Calculated properties

[transition-state theory on optB88-vdW//r2SCAN+rVV10] a-SiO2 (4.1 OH/nm²), reaction O-H* + MoO2Cl2 → O-MoO2Cl* + HCl at a full inhibitor layer of hexamethyldisilazane (bound by SiMe3(NHSiMe3) + H* → SiC3H9* + SiC3H11N; 2.8 per nm²), 1.45 nm² cell, gas at 10 Pa (remark: not checked against measurements; one patch of a glass that a learned potential made; the slab has a lower form; with estimated vibrations): log10(net TOF / s⁻¹) at 250 °C, without competing reactions = -7.8, log10(net TOF / s⁻¹) at 400 °C, without competing reactions = -6.3, log10(net TOF / s⁻¹) at 550 °C, without competing reactions = -5.4
[transition-state theory on ωB97M-V//r2SCAN+rVV10] a-Si3N4 surface bearing 4.3 NH2 groups and 4.3 NH groups per nm², reaction C2H3O2* + H2 → AcOH + H* at a full inhibitor layer of acetic acid (bound by AcOH + NH2* → C2H3O2* + NH3; 4.3 per nm²), 1.16 nm² cell, gas at 10 Pa (remark: r2SCAN+rVV10 missed its lab check on layers' densities and losses; its edge-sharing tetrahedra may be unusually reactive; one patch of a glass that a learned potential made; the loss may only thin the layer; the slab has a lower form): log10(net TOF / s⁻¹) at 150 °C, without competing reactions = -24.3, log10(net TOF / s⁻¹) at 250 °C, without competing reactions = -19.3, log10(net TOF / s⁻¹) at 350 °C, without competing reactions = -16.0, log10(net TOF / s⁻¹) at 450 °C, without competing reactions = -13.5
[transition-state theory on optB88-vdW//r2SCAN+rVV10] clean (110) surface of tungsten, reaction [C5H14NSi]* + Zr(NMe2)4 → NMe2* + [C5H14NSi]Zr(NMe2)3* (Zr(NMe2)4 = tetrakis(dimethylamido)zirconium) at a full inhibitor layer of (dimethylamino)trimethylsilane (bound by SiMe3(NMe2) → SiC5H14N* + ½ H2; 2.0 per nm²), 1.48 nm² cell, gas at 10 Pa (remark: not checked against measurements; the product can fall back, so it assumes a further step that takes 1 s; with estimated vibrations): log10(net TOF / s⁻¹) at 150 °C, without competing reactions = -22.8, log10(net TOF / s⁻¹) at 250 °C, without competing reactions = -20.0, log10(net TOF / s⁻¹) at 350 °C, without competing reactions = -19.6
[transition-state theory on optB88-vdW//r2SCAN+rVV10] clean (0001) surface of ruthenium, reaction Hthd → C11H19O2* + H* (by C-H scission; Hthd = 2,2,6,6-tetramethyl-3,5-heptanedione (enol)), 1.57 nm² cell, gas at 10 Pa (remark: r2SCAN+rVV10 missed its lab check on sticking probabilities; assumes that the H is carried off): log10(net TOF / s⁻¹) at 150 °C, without competing reactions = 4.3, log10(net TOF / s⁻¹) at 250 °C, without competing reactions = 4.2, log10(net TOF / s⁻¹) at 350 °C, without competing reactions = 4.2, log10(net TOF / s⁻¹) at 450 °C, without competing reactions = 4.2
[transition-state theory on HSE06-D3(BJ)//r2SCAN+rVV10] a-Al2O3 (7.2 OH/nm²), reaction O-[C3H9Si]* + MoO2Cl2 → O-MoOCl2(O[C3H9Si])* at a full inhibitor layer of (dimethylamino)trimethylsilane (bound by SiMe3(NMe2) + H* → SiC3H9* + C2H7N; 2.7 per nm²), less one molecule per cell,, 1.11 nm² cell, gas at 10 Pa (remark: not checked against measurements; from a constrained structure, not a true saddle; one patch of a glass that a learned potential made; the product can fall back, so it assumes a further step that takes 1 s; the slab has a lower form; with estimated vibrations): log10(net TOF / s⁻¹) at 250 °C, without competing reactions = -3.9, log10(net TOF / s⁻¹) at 400 °C, without competing reactions = -2.4, log10(net TOF / s⁻¹) at 550 °C, without competing reactions = -4.3